Computed values

surface-hydroxylated bixbyite-structured In2O3(111) bearing 3.4 bridge-bonded OH per nm²
functional: HSE06 ΔSCF on r2SCAN+rVV10 geometries
remark: its calibration, in a metal, may not carry over
vacuum-referenced In 3d5/2 XPS binding energy of the interior component at a depth of roughly 4 Å (calibrated to a single measured peak): 448.26 eV